Simulation summary

At the r2SCAN+U level, hexagonal Au1 Co1 O2 [P6$_3$/mmc] shows a B$_0$ of 213 GPa. According to r2SCAN+DMFT at 600 K with a fixed double counting, paramagnetic, with an assumed rate for phonons, CuAl2-type Fe$_2$B has a dc resistivity ρ at T = 600 K (DMFT) of 68 uOhm cm. At the HSE06 hybrid DFT level, AlWO4 [C2/m] shows a total magnetic moment per atom of 0.00 μB/atom. At the r2SCAN meta-GGA level, tetragonal Au2 Ba1 O2 [I4$_1$/amd] shows a volume per atom of 19.1 Å³/atom. According to r2SCAN meta-GGA, a (10$\bar{1}$0)-oriented surface of hexagonal Sn1 Ti1 [P6$_3$/mmc] has a surface energy σ of 0.98 J m-2. At the r2SCAN meta-GGA level, rhombohedral B1 O3 Rh1 [R$\bar{3}$c] shows a calculated density of 5.96 g/cm³, an energy relative to competing phases of -39 meV atom⁻¹ and a cohesive energy per atom of 5.79 eV/atom. According to r2SCAN+U, double perovskite Ba$_2$NiWO$_6$ has a formation enthalpy of -2.62 eV/atom. According to a thermal average over PBEsol's bands (fitted to HSE06's, with spin-orbit coupling), orthorhombic As1 Cd2 In1 S2 [Imm2] (carriers: electrons) has an electron conductivity effective mass (HSE06) of 0.120 m₀. At the HSE06 with independent particles, at long wavelengths level, CsSi8H [P21/m] (wavelength: 193) shows a n(0) (HSE06, IPA) of 3.06 and a HSE06 independent-particle birefringence in the long-wavelength limit of 0.050. At the r2SCAN meta-GGA level, a (0001)-oriented surface of trigonal Nb2 O6 Pb1 [P$\bar{3}$1m] shows an ionization potential of 5.60 eV. At the r2SCAN meta-GGA level, RbBa2Zr2N4F [I4/mmm] shows an energy relative to competing phases of 37 meV atom⁻¹. At the r2SCAN meta-GGA level, a (10$\bar{1}$1)-oriented surface of hexagonal Ag9 Au6 K1 Rb2 [P6/mmm] shows a surface energy σ of 0.68 J m-2. At the r2SCAN meta-GGA level, tetragonal Co8 Pt1 [I4/mmm] shows a maximum on-site magnetic moment of 2.01 μB, a saturation magnetization of 1.76 T, a magnitude of the spin polarisation of the Fermi-level density of states of 62 % and a magnetic energy difference ΔE = E$_{other}$ − E$_{FM}$ (lowest-energy other order) of 224 meV per magnetic atom. At the HSE06 hybrid DFT level, In2Ti2O7 [Fd-3m] shows a volume per atom of 11.1 Å³/atom. At the r2SCAN meta-GGA level, a (130)-oriented surface of orthorhombic As1 B1 Si1 [Imm2] shows a surface energy σ of 1.37 J m-2. According to r2SCAN+rVV10, from the optical spectrum, RuPt2 [P4/nmm] has a ħω_p (Drude) of 7.27 eV.